Calculated properties

Task: estimate the rev-vdW-DF2//r2SCAN+rVV10 result for the reaction O-AlCl2* + H2O → O-AlCl(OH)* + HCl (co-reactant's ligand exchange; following O-H* + AlCl3 → O-AlCl2* + HCl; the grafted Al is bonded to one O and one OH of the surface) on hydroxylated hexagonal La2O3(0001), with 10.0 OH per nm² (1.20 nm² cell) (remark: not checked against measurements; other bonds change too).
Answer: reaction energy from separated reactants to separated products 0.39 eV, reaction energy from separated reactants to adsorbed products, before desorption 0.12 eV and energy of desorption of the gaseous product 0.27 eV

Task: estimate the r2SCAN result for an O atom (bonded to 1 In and 2 Zn at 1.87 to 2.04 Å) in amorphous In-Zn oxide (In:Zn = 1:1) (defect-free, quenched sample 7) (remark: such values missed their lab check; a learned potential made the glass).
Answer: oxygen-17 quadrupolar coupling C_Q 3.49 MHz and quadrupole asymmetry parameter η 0.76

Q: What does r2SCAN give for a Ga atom (bonded to 4 O; 3.85 Å from the defect) at an O vacancy (charge 0; the missing O was bonded to 2 In and 1 Zn; nearest metals Zn at 1.3 Å, In at 2.1 Å, In at 2.2 Å, Ga at 2.9 Å and Ga at 3.0 Å) in amorphous phase of In-Ga-Zn-O with 2:1:3 cation stoichiometry (remark: such values missed their lab check; a learned potential made the glass)?
A: The ⁷¹Ga C_Q is -7.6 MHz and the quadrupole asymmetry parameter η is 0.88.

Q: What does r2SCAN on HSE06 geometries give for an Y–Y defect pair (Y(Hf)–Y(Zr)) in ZrHfO4 [Pc, No. 7] (polar orthorhombic phase, Hf and Zr in alternate (001) planes, charge -1, spin 1/2, about C1 symmetry, nucleus: O with 2 Hf at 2.05 to 2.28 Å and 1 Zr at 2.18 Å, 2.36 Å from the atom with the most spin) (remark: this charge is never the stable one; in a test radical the isotropic part was over 25% off the all-electron value)?
A: The isotropic part of the ¹⁷O hyperfine tensor is -48.4 MHz and the axial component of the ¹⁷O hyperfine tensor, (A∥ − A_iso)/2 is -44.9 MHz.

Q: What does r2SCAN+rVV10 give for a Cl atom (bonded to Nb; Cl-Nb 2.33 Å; one of 4 alike) of intact adsorbed NbCl5 on Si(100)-(2×1), with one OH and one H on each dimer, and every OH on the same side of the row (coverage 0.85 per nm²) (remark: the surface is metastable, as it has a lower form)?
A: The z − z(top heavy atom of the adsorbate-free surface) is 2.7 Å.

Task: estimate the r2SCAN+rVV10 + harmonic transition-state theory on rescaled rev-vdW-DF2 geometries and vibrations result for outward N diffusion at RhAl(110) (Al/Rh termination) (areal density 1.3 N atoms/nm², from the strongest binding site no more than 2.15 Å below the surface to the strongest one on it) (remark: not checked against measurements).
Answer: log₁₀(k/s⁻¹) at 200 °C 9.2, log₁₀(k/s⁻¹) at 300 °C 9.9 and log₁₀(k/s⁻¹) at 400 °C 10.3

Task: estimate the rev-vdW-DF2 with spin-orbit coupling result for a bilayer of MoSiGeN4 (N-Si-N-Mo-N-Ge-N from the bottom) on MoSi2N4 in AbBcBbA CbBaBbC stacking (sites lettered from the bottom, anions in capitals, strained to a common lattice) (remark: not checked against measurements).
Answer: valence-band maximum (VBM) at Γ vs. vacuum above the slab -6.035 eV, layer 1 contribution to the VBM (layers counted from the bottom) 46 %, layer 2 contribution to the VBM (layers counted from the bottom) 54 %, energy of the conduction band bottom at K with the top-side vacuum level set to zero -4.519 eV, proportion of the conduction-band-edge state localised in layer 1 from the bottom 0.00 % and proportion of the conduction-band-edge state localised in layer 2 from the bottom 100 %

Q: What does r2SCAN give for substitutional C on the O site (C(O)) in ferroelectric orthorhombic HfO2 (O site, CN = 4 (Hf), d_avg = 2.18 Å, M = 1 μB (q = +3), 0 μB (q = +2)) (remark: it has rearranged away from the named sites; such values missed their lab check)?
A: The emission FWHM at 0 K for electron capture in charge state +3 is 0.50 eV and the photoluminescence linewidth at 0 K for recombination of a valence-band hole with the defect in charge state +2 is 0.51 eV.

Task: estimate the RPBE on rescaled r2SCAN geometries result for (100) cleavage with Zr replacing Cu atoms at the fracture plane in Cu [Fm-3m, No. 225] (Zr coverage 3.92 atoms nm⁻² or 1 per 4 primitive 1×1 cells, no net cell charge, cleavage through a 1.79 Å interlayer gap) (remark: not checked against measurements).
Answer: change in the work of rigid separation from the pure host value, per zirconium atom 0.26 eV, ideal cleavage strength (rigid separation, estimated at the opening where the r2SCAN stress peaks) 18.2 GPa and relative change in cohesive strength vs. the pure crystal (estimated at the r2SCAN peak-stress separation) -0.5 %

Q: What does r2SCAN give for a Ga atom (bonded to 4 O; 3.93 Å from the defect) at an O vacancy (charge 0; the missing O was bonded to 2 In and 1 Ga; nearest metals Ga at 1.4 Å, In at 2.0 Å, In at 2.0 Å, Ga at 3.1 Å and Zn at 3.1 Å) in a-InGaZnO4 at a low density of 4.75 g/cm³ (remark: such values missed their lab check; a learned potential made the glass)?
A: The ⁷¹Ga C_Q is 12.9 MHz and the quadrupole asymmetry parameter η is 0.48.

Task: estimate the HSE06 result for a P–vacancy defect pair (P(Si)–V(Zr)) in ZrSiO4 [I41/amd, No. 141] (charge 0, spin 1/2, about C1 symmetry, nucleus: O with 1 Si at 1.70 Å and 1 Zr at 2.38 Å, with the most spin) (remark: this charge is never the stable one).
Answer: isotropic part of the ¹⁷O hyperfine tensor -40.3 MHz, axial component of the ¹⁷O hyperfine tensor, (A∥ − A_iso)/2 -131 MHz, e²qQ/h for ¹⁷O -14.9 MHz, η 0.36, spin-up minus spin-down electron count in the atom's Voronoi cell 0.893 electrons and l = 0 projected spin population in the atom's PAW sphere 0.011 electrons

Task: estimate the LAK on r2SCAN geometries result for GaP (F-43m) with Be on 6.25% of the Ga sites (1.5×10²¹ cm⁻³) (periodic array of neutral dopants, at the undoped r2SCAN lattice, no spin-orbit coupling) (remark: not checked against measurements).
Answer: rigid-band Fermi energy measured downward from the valence band edge of the dopant-free host at matched hole density 0.324 eV and rigid-band DOS at EF of the host at the same p-type carrier concentration 7.6e+21 per eV per cm³

Q: What does r2SCAN give for an O atom (bonded to 1 In and 3 Zn; 3.86 Å from the defect) at interstitial H (charge -1; as H on metal; nearest metals In at 1.8 Å, Zn at 1.9 Å, Zn at 2.1 Å, In at 2.9 Å and In at 2.9 Å) in indium zinc oxide (amorphous, 1 In per 2 Zn) (remark: not checked against measurements; a learned potential made the glass; usually not the lowest form at this charge; without the cell's charged background, about 0.2 eV higher per unit of positive charge; with the core hole its sign may differ)?
A: The O 1s XPS binding energy shift (initial-state approximation) referenced to the mean of all O sites in the defect-free film is -0.04 eV and the change in the atom's initial-state O 1s binding energy on introducing the defect is 0.00 eV.

Task: estimate the transition-state theory on rev-vdW-DF2//r2SCAN+rVV10 result for the ligand transfer F* + BBr3 → Br* + BFBr2, which hands Br to a top Hf atom (originally bonded to 6 F) on HfF4 (amorphous) (1.39 nm² surface cell) (remark: r2SCAN+rVV10 missed its lab check on barriers; one site of one small amorphous model).
Answer: log10 of the rate in s⁻¹ at which a free site reacts over the barrier with the gas at 1 Torr, 150 °C 1.9, log10 of the rate in s⁻¹ at which a free site reacts over the barrier with the gas at 1 Torr, 250 °C 1.6 and log10 of the rate in s⁻¹ at which a free site reacts over the barrier with the gas at 1 Torr, 350 °C 1.4

Q: What does CCSD(T)//ωB97X-D3(BJ) give for the gas-phase ion-pair formation e⁻ + SiMe3(tBu) → SiMe3⁻ + tBu⁺ + e⁻ (remark: not checked against measurements)?
A: The thermodynamic energy threshold E_thr at 0 K is 9.49 eV.

Task: estimate the ωB97X-D3(BJ) result for the gas-phase reaction of the precursor Rh(C2H4)2(acac) with the co-reactant PH3, giving RhH(C2H4)2(acac)(PH2) by oxidative addition (acac: acetylacetonate).
Answer: reaction entropy ΔSr (298 K, 1 bar) -137.3 J/(mol K) and reaction zero-point energy change ΔE_ZPE 5.5 kJ/mol

Task: estimate the r2SCAN result for a vacant oxygen site near the boundary between amorphous SiO2 and the (-201) face of β-phase Ga2O3 (2-coordinated site (all Si) in amorphous SiO2, 5.7 Å away from interface 1) (remark: one site in one model; not converged with the cell's size; the same calculation in HSE06 missed its lab check).
Answer: effective U for charge state +1 -1.62 eV

Task: estimate the HISS result for substitutional Cu on the Zr site (Cu(Zr)) in baddeleyite (ZrO2) (N↑ − N↓ equivalent to 0 μB at q = -1 and 1 μB at q = -2) (remark: the spin is unsure; such values missed their lab check).
Answer: relaxation energy in charge state -1, from the equilibrium geometry of charge state -2 1.26 eV, electron–phonon coupling strength (Huang–Rhys factor) in charge state -1, from the geometry of charge state -2 25, effective phonon energy ħΩ in charge state -1, along the -1/-2 configuration coordinate 45 meV, relaxation energy in charge state -2, from the equilibrium geometry of charge state -1 1.32 eV, electron–phonon coupling strength (Huang–Rhys factor) in charge state -2, from the geometry of charge state -1 29 and effective phonon energy ħΩ in charge state -2, along the -1/-2 configuration coordinate 41 meV

Q: What does r2SCAN give for an In atom (bonded to 5 O at 2.05 to 2.20 Å) in amorphous phase of In-Ga-Zn-O with 2:1:1 cation stoichiometry (quenched, defect-free, sample ID 8) (remark: such values missed their lab check, which had only other elements; a learned potential made the glass; the sign means little, as η is near 1)?
A: The ¹¹⁵In quadrupole coupling C_Q (eQV_zz/h) is -284 MHz and the quadrupole asymmetry parameter η is 1.

Q: What does r2SCAN+rVV10 on rev-vdW-DF2 geometries give for an ordered monolayer of the carboxylic acid C12H22O2 (R-COOH → RCOO* + ½ H2, R = undec-10-enyl) on bare (111)-oriented iridium surface (3.93 × 10¹⁴ molecules/cm², 1 per cell) (remark: not checked against measurements)?
A: The Φ_bare is 5.63 eV.

Task: estimate the HSE06 ΔSCF on r2SCAN geometries result for a Se–H defect pair (Se(P)–H(i)) in zinc-blende InP [F-43m, No. 216] (charge 0, atom: In with 1 H at 1.90 Å, 3 P at 2.54 Å and 1 Se at 3.13 Å, 1.9 Å from the defect) (remark: such values missed their lab check, which had only other elements; one k-point can split like atoms by about 0.3 eV).
Answer: In 3d core-electron binding energy shift (ΔCEBE) relative to the pristine lattice -0.31 eV

Q: What does LAK on r2SCAN geometries give for a Ga atom (bonded to 4 O; 3.61 Å from the defect) at interstitial H (charge +1; as a hydroxyl; nearest metals Ga at 2.3 Å, Zn at 2.6 Å, Zn at 2.6 Å, Ga at 3.1 Å and Zn at 3.1 Å) in gallium zinc oxide (amorphous, 2 Ga per 1 Zn) (remark: such values missed their lab check; a learned potential made the glass)?
A: The ⁷¹Ga C_Q is 21.3 MHz.

Task: estimate the r2SCAN+rVV10 result for a shorted capacitor of polar (Pca21) Hf0.5Zr0.5O2 (001) between Mo(110) electrodes (8 cation planes thick, ordered alloy, bcc Mo strained to fit the film, abrupt single-domain model, polarization counted from cubic fluorite, with Zn in place of all the outermost cations and 1 O removed for each outermost cation at its top interface, polarized away from the top interface) (remark: not checked against measurements).
Answer: out-of-plane E-field in the film (negative if depolarizing) -5.8 MV/cm

Task: estimate the r2SCAN+rVV10 result for the band of the bend of OH bonded to Hf and Si (one mode per cell) at the reacting site before the step O-HfI3* + H → O-HfI2* + HI (earlier: HfI4 binds at O-H and loses I as HI) on hydroxylated α-cristobalite SiO2(101) (single silanols, 4.9 OH/nm²) (cell area 1.6 nm²) (remark: such values missed their lab check in r2SCAN+rVV10).
Answer: harm. freq. 1153 1/cm and harmonic frequency of the deuterated isotopologue (D replacing H) 873 1/cm